DFT results

HSEsol gives ThSi2-type YSi2 (space group I41/amd) a DOS near EF (about ±0.2 eV) of 0.344 states/eV per atom.
r2SCAN+rVV10 predicts that In₂CO (space group #166) has a DOS near EF (about ±0.2 eV) of 0.099 states/eV per atom.
PBEsol predicts that Ti₂V₂Si₂C (space group #8) has a DOS near EF (about ±0.2 eV) of 0.662 states/eV per atom.
LDA predicts that BaMnP (space group #129) has a DOS near EF (about ±0.2 eV) of 0.974 states/eV per atom, a spin polarization around the Fermi energy of -36.03 %, a maximum site-projected spin moment of 1.163 Bohr magnetons, a magnetocrystalline anisotropy K per atom (K > 0 for an easy axis) of 0.073 meV atom⁻¹, a volumetric magnetocrystalline anisotropy Kmc (positive for easy axis, negative for easy plane) of 0.500 MJ/m³ and an atomic orbital magnetic moment (most magnetic element) of 0.030 Bohr magnetons.
PBEsol gives YAgAl (space group #12) a DOS near EF (about ±0.2 eV) of 0.586 states/eV per atom.
r2SCAN predicts that K₂NbCl₂Br₄ (space group #12) has a DOS near EF (about ±0.2 eV) of 1.051 states/eV per atom.
r2SCAN+SOC predicts that BaFe₂SnO₆ (space group #123) (remark: doubtful) has a DOS near EF (about ±0.2 eV) of 0.343 states/eV per atom.
LDA gives V₂FeNi₃ (space group #123) a DOS near EF (about ±0.2 eV) of 0.873 states/eV per atom, a spin polarization around the Fermi energy of 1.99 %, a maximum site-projected spin moment of 2.251 Bohr magnetons, a magnetocrystalline anisotropy K per atom (K > 0 for an easy axis) of 0.027 meV atom⁻¹, a volumetric magnetocrystalline anisotropy Kmc (positive for easy axis, negative for easy plane) of 0.396 MJ/m³ and an atomic orbital magnetic moment (most magnetic element) of 0.040 Bohr magnetons.
HSE06 gives Ta₇In (space group #65) (at 3 GPa) a DOS near EF (about ±0.2 eV) of 0.575 states/eV per atom.
r2SCAN predicts that Ga₂SbPAs₂ (space group #44) (on the lattice of Ga2AlPAs2) has a DOS near EF (about ±0.2 eV) of 0.360 states/eV per atom.
r2SCAN gives CoCuIn (space group #107) (at 8 GPa) a DOS near EF (about ±0.2 eV) of 0.474 states/eV per atom and an average electron speed at the Fermi level of 3.993 10⁵ m/s.
PBEsol predicts that Ba₂Ag₄InSn₃ (space group #115) has a DOS near EF (about ±0.2 eV) of 0.471 states/eV per atom, a G_VRH of 17.57 GPa, a Young's modulus E in the Hill approximation of 47.85 GPa, an elastic constant C11 of 94.60 GPa, an elastic constant C12 of 24.40 GPa and an elastic constant C13 of 49.27 GPa.
PBEsol predicts that Rh₅PtNi₄ (space group #156) (-3.6% uniaxial strain along [0001], other dimensions held) (remark: doubtful) has a DOS near EF (about ±0.2 eV) of 1.708 states/eV per atom, a spin polarization around the Fermi energy of -2.38 %, a maximum site-projected spin moment of 0.747 Bohr magnetons, an E_strained − E_unstrained of 18.88 meV atom⁻¹ and a uniaxial normal stress (compression negative) of -15.93 GPa.
MVS gives MnS₂ (space group #164) (+3.6% biaxial strain in the (0001) plane) a DOS near EF (about ±0.2 eV) of 0.210 states/eV per atom, an average electron speed at the Fermi level of 4.107 10⁵ m/s, a spin polarization around the Fermi energy of 84.12 % and a maximum site-projected spin moment of 3.427 Bohr magnetons. In experiments on unstrained MnS2 (Pa-3), the ordered moment is 5 μB (for Mn, 4.2 K).
HSE06 predicts that Ni3Ga (space group I4/mmm) (-1.5% uniaxial strain along [110]) has a DOS near EF (about ±0.2 eV) of 0.483 states/eV per atom, an average electron speed at the Fermi level of 4.514 10⁵ m/s, an E_strained − E_unstrained of 1.089 meV atom⁻¹ and a uniaxial normal stress (compression negative) of -2.149 GPa.
LDA gives WPdNi₂Ge₂ (space group #99) (+2.25% shear strain between [110] and [001]) a DOS near EF (about ±0.2 eV) of 0.765 states/eV per atom.